First-principles data

Task: estimate the rSCAN result for ZnIn2Te2Se2 (Fmm2) (remark: doubtful: it includes the strain energy of another functional's geometry).
Answer: ΔE_mix vs. I-42m ZnIn2Se4 and I-42m ZnIn2Te4 12.93 meV/atom

Q: What does PBE give for monoclinic ZnIn2TeSe3 (Cm, no. 8) (remark: doubtful: it includes the strain energy of another functional's geometry)?
A: The ΔE_mix vs. I-42m ZnIn2Se4 and I-42m ZnIn2Te4 is 5.982 meV/atom.